Within binary-encounter-Bethe (BEB) theory on Hartree-Fock orbitals with an ωB97M-V threshold, gaseous InCl(NH2)2 (name: diamidochloroindium) (remark: not checked against measurements) is found to have a total electron-impact ionization cross section at 10 eV of 0.0393 Å², a total electron-impact ionization cross section at 12 eV of 0.369 Å², a total electron-impact ionization cross section at 15 eV of 1.80 Å², a total electron-impact ionization cross section at 20 eV of 4.36 Å², a total electron-impact ionization cross section at 30 eV of 7.86 Å² and a total electron-impact ionization cross section at 50 eV of 11.1 Å². Ba-doped tetragonal (P42/nmc) HfO2 with Ba on 3.12% of cation sites and compensating vacancies on 1.56% of O sites (clamped to the polar phase's (111) plane at +3% biaxial strain, in its own lowest orientation, one quasi-random Hf31BaO63 cell) was studied in r2SCAN+rVV10 (remark: this method missed its lab check; the tetragonal cell is distorted, and is tetragonal only on average), where its mean static relative permittivity at constant strain equals 25.5, its clamped out-of-plane static dielectric constant, with the fourfold axis tilted about 55° from the normal equals 23.0, its smallest principal component of the clamped static dielectric tensor equals 19.0, its intermediate principal component of the static permittivity tensor (clamped) equals 27.5 and its highest principal component of the static clamped-strain permittivity equals 29.9. a-In-Ga-O (In:Ga = 2:1) containing an O_i defect (at a site where it rests at charge 0 as a peroxide ion, with O bonded to In at 2.26 Å, In at 2.35 Å, and O bonded to Ga at 1.93 Å, In at 2.21 Å, In at 2.40 Å, Fermi level at the conduction band minimum, against ½O2) was studied in HSE06 (relaxed in HSE06) (remark: a learned potential made the glass; not checked against measurements, and a related check on crystals missed; one site in one model), where its charged-state formation energy (q = 0) equals 1.23 eV and its charged-state formation energy (q = -1) equals 0.15 eV. Within ωB97M-V//ωB97X-D3(BJ), the gas-phase dissociative electron attachment e⁻ + GaOI → GaI + O⁻ (remark: not checked against measurements; unsure, as CCSD(T) disagrees) is found to have a thermodynamic threshold (T = 0 K) of 1.58 eV. Within PBEsol, HfO2:Ce in the polar orthorhombic phase at 12.5% cation substitution, the dopants filling adjacent (010) cation planes in turn (stress-free, Hf28Ce4O64 cell, single domain, axis 1 the long one and 3 along the polarization as counted from fluorite) (remark: not checked against measurements) is found to have an e33 of -1.65 C m⁻², an e31 of -1.37 C m⁻², an e32 of -1.24 C m⁻², an e15 of -0.15 C m⁻² and an e24 of 0.71 C m⁻². A Ta atom (in C8H24N4Ta; bonded to 4 N, and to O of the surface) of the adsorbed product of the step O-H* + Ta(NMe2)5 → O-Ta(NMe2)4* + HNMe2 on hydroxylated α-Al2O3(0001), with 15.3 bridging OH per nm² (coverage 0.73 per nm²) was studied in r2SCAN ΔSCF on r2SCAN+rVV10 geometries (remark: not checked against measurements; the product may have lower forms; less sure for a transition metal in a compound), where its core-level Ta 4f7/2 binding-energy shift (relative to Ta bonded to 5 N in gaseous Ta(NMe2)5) equals -0.45 eV, its initial-state part of the Ta 4f7/2 shift (relative to Ta bonded to 5 N in gaseous Ta(NMe2)5) equals 0.15 eV and its final-state (screening) part of the Ta 4f7/2 shift (relative to Ta bonded to 5 N in gaseous Ta(NMe2)5) equals -0.60 eV. The Fe–B complex (Fe_i–B_Si) in silicon (Si) (charge +1, spin 2, about Cs symmetry, nucleus: Si with 4 Si at 2.36 to 2.42 Å and 1 Fe at 2.74 Å, 2.74 Å from the atom with the most spin) was studied in PBEsol on HSE06 geometries (remark: the isotropic part lacks core polarization), where its Si-29 contact hyperfine constant equals -4.83 MHz and its anisotropic ²⁹Si hyperfine constant b (A∥ = a + 2b) equals -0.65 MHz. Within CCSD(T)//ωB97X-D3(BJ), the reaction RuO2H2(g) → RuO2H(g) + H(g) (remark: not checked against measurements; some of this molecule's thresholds have a large triples correction) is found to have a bond strength (BDE, 0 K) of 3.03 eV.